Calculated properties

Task: estimate the RPBE//r²SCAN+rVV10 result for the reaction O-H* + BCl3 + H2O → O-BCl2* + HCl + H2O (first ligand exchange) on α-cristobalite SiO2(101) surface with 4.9 single silanol groups/nm² (cell area 1.63 nm²) (remark: not checked against measurements).
Answer: energy of co-adsorbing both molecules before reaction, negative if bound -0.24 eV, reaction energy from separated reactants to separated products -0.31 eV, final-state energy with the by-product desorbed, referenced to the isolated reactants (best site found) -0.25 eV, net energy change for adsorption plus surface reaction, starting from separated reactants and excluding product desorption -0.28 eV and energy of desorption of both gaseous products -0.02 eV